DFT results

antipolar Pbca HfO2 (010) slab in vacuum (8 cation layers), indices in the a, b, c = 10.0, 5.2, 5.0 Å setting, adsorbate-free | r2SCAN+rVV10 (remark: not checked against measurements) | mean bond length of O bound to 2 cations (at the surface) 1.95 Å | mean Bader charge of O bound to 2 cations (at the surface) -1.21 e | mean bond length of O bound to 3 cations (at the surface) 2.08 Å | mean Bader charge of O bound to 3 cations (at the surface) -1.32 e | mean bond length of O bound to 4 cations (at the surface) 2.25 Å | mean Bader charge of O bound to 4 cations (at the surface) -1.37 e